Computed values

compound	symmetry	method	density of states N(E) averaged over approximately E_F ± 0.2 eV [states/eV per atom]	mean carrier speed at the Fermi energy [10⁵ m/s]	Voigt–Reuss–Hill shear modulus [GPa]	Young's modulus (Voigt–Reuss–Hill average) [GPa]	elastic modulus C11 [GPa]	elastic modulus C12 [GPa]
TiNbSi2	P4/mmm	r²SCAN	0.591	4.134	46.91	126.3	198.0	158.0